{"formula": "Sc2InGaO6", "sg": "R3, No. 146", "case": "R3 configuration, 67% heteroatomic pairs", "xc": "MACE-MPA-0 (machine-learned potential)", "K_0 [GPa]": 130}
{"formula": "Rb2Pb3Te5", "sg": "C2/m, No. 12", "case": "cell parameters taken from Rb2Ge3Te5", "xc": "DFT-PBEsol", "K_0 [GPa]": 23}